Computed values

Formula  Symmetry  System  Functional  Remark  Result  measured
monoclinic HgIrLa₂Rh₂  C2/m  -  optB88-vdW  -  electronic density of states near the Fermi level (within about 0.4 eV) 0.672 states/eV per atom  -
Na2AgPbCl6  R3  Ca substituting for Na (site 1 of 2), 1 in 8  r2SCAN+SOC  -  electronic density of states near the Fermi level (within about 0.4 eV) 0.288 states/eV per atom  -
orthorhombic Al₃CaFe₂  Cmcm  -  SOGGA  -  electronic density of states near the Fermi level (within about 0.4 eV) 0.661 states/eV per atom; spin polarisation near the Fermi level -19.20 %; largest single-site spin moment (m_max) 1.349 Bohr magnetons  -
cubic NiSi₂  Fm-3m  Si-site vanadium, dopant: V, 3.85%  r²SCAN  -  electronic density of states near the Fermi level (within about 0.4 eV) 0.285 states/eV per atom; spin polarisation near the Fermi level 18.40 %; total spin magnetic moment of the cell 2.846 Bohr magnetons; largest single-site spin moment (m_max) 1.915 Bohr magnetons  -
hexagonal Ni₆SnZn  P-6m2  neutral Zn_Ni center (site 1 of 2), periodic cell with 24 atoms  r²SCAN  -  electronic density of states near the Fermi level (within about 0.4 eV) 0.861 states/eV per atom; largest single-site spin moment (m_max) 0.221 Bohr magnetons  -
orthorhombic Ge₃Mo₁₂Pt  Pmmm  neutral Vac_Ge center (site 2 of 2), periodic cell with 32 atoms  HSE  -  electronic density of states near the Fermi level (within about 0.4 eV) 0.431 states/eV per atom  -
SrYPb6  Fm-3m  -  optB88-vdW  doubtful  electronic density of states near the Fermi level (within about 0.4 eV) 0.432 states/eV per atom  -
LaCoC2  Amm2  Ni substituting for Co, 1 in 8  GGA-PBEsol  -  electronic density of states near the Fermi level (within about 0.4 eV) 0.414 states/eV per atom  -
Pd5HgAs  P4/mmm  -  r2SCAN+D3(BJ)-ATM  -  electronic density of states near the Fermi level (within about 0.4 eV) 0.392 states/eV per atom  -
trigonal B₂V  P-3m1  F_B center, sublattice concentration 1/36  r2SCAN+SOC  -  electronic density of states near the Fermi level (within about 0.4 eV) 0.394 states/eV per atom  -
tetragonal Al₃Mn  I4/mmm  Ga_Al center (site 1 of 2), sublattice concentration 1/27  r²SCAN  doubtful: the average over energy may be far from the value at the Fermi level itself, and can even change the other way  electronic density of states near the Fermi level (within about 0.4 eV) 0.286 states/eV per atom; spin polarisation near the Fermi level 30.53 %  -
orthorhombic Ca₅F₂N₄Nb  Amm2  Sb_Nb center, sublattice concentration 1/4  GGA-PBEsol  -  electronic density of states near the Fermi level (within about 0.4 eV) 0.202 states/eV per atom  -
TaNbW6  Cmmm  neutral Ta-on-Nb antisite, 32-atom cell  r2SCAN+D3(BJ)-ATM  -  electronic density of states near the Fermi level (within about 0.4 eV) 0.391 states/eV per atom  -
tetragonal Pd₉Sc₂Te  P4/mmm  -  GGA-PBEsol  -  electronic density of states near the Fermi level (within about 0.4 eV) 0.633 states/eV per atom; G_VRH 61.57 GPa; VRH Young's modulus 164.7 GPa; elastic constant C11 229.0 GPa; elastic constant C12 138.2 GPa; elastic constant C13 141.6 GPa  -
hexagonal AlMgZr  P-62m  Cd_Al center (next to 2 Al, 3 Mg and 6 Zr), sublattice concentration 1/9  HSEsol  -  electronic density of states near the Fermi level (within about 0.4 eV) 0.442 states/eV per atom  -
tetragonal Ba₂Ga₄PtZn₃  P-4m2  neutral Vac_Ga center (site 2 of 3), periodic cell with 30 atoms  HSE  -  electronic density of states near the Fermi level (within about 0.4 eV) 0.392 states/eV per atom  -
trigonal N₂Sc₃  P-3m1  neutral Hᵢ center, periodic cell with 35 atoms  v2-sregTM  -  electronic density of states near the Fermi level (within about 0.4 eV) 0.412 states/eV per atom  -
orthorhombic Hf₂MoSi₂Ta  Pmc2₁  -  MS-B86bl  -  electronic density of states near the Fermi level (within about 0.4 eV) 0.296 states/eV per atom  -
tetrataenite (FeNi)  -  -  HSE  doubtful: it relaxed to a cell whose proportions differ from the given one's by over 8%  electronic density of states near the Fermi level (within about 0.4 eV) 0.296 states/eV per atom; spin polarisation near the Fermi level -29.56 %; largest single-site spin moment (m_max) 3.427 Bohr magnetons  Fe0.5Ni0.5 (alloy, Fm-3m): ordered moment 2.54 μB (single crystal, for Fe, 300 K, disordered, neutron scattering)
tetragonal Al₄Cu₂Fe  I4/mmm  -  r²SCAN  -  electronic density of states near the Fermi level (within about 0.4 eV) 0.469 states/eV per atom  -
orthorhombic Hf₃Ni₄Si₄  Immm  -  GGA-PBEsol  -  electronic density of states near the Fermi level (within about 0.4 eV) 0.375 states/eV per atom  -
tetragonal Co₂HfSi₂  I4/mmm  In_Hf center, dopant: In, 20%  r²SCAN  -  electronic density of states near the Fermi level (within about 0.4 eV) 0.496 states/eV per atom  -
AgSn  P63/mmc  -  SCAN  -  electronic density of states near the Fermi level (within about 0.4 eV) 0.347 states/eV per atom  -
rhombohedral AsMgNi₂O₆  R3  neutral Mgᵢ center, periodic cell with 40 atoms  GGA-PBEsol  -  electronic density of states near the Fermi level (within about 0.4 eV) 0.225 states/eV per atom; spin polarisation near the Fermi level 70.69 %; total spin magnetic moment of the cell 14 Bohr magnetons; largest single-site spin moment (m_max) 1.383 Bohr magnetons  -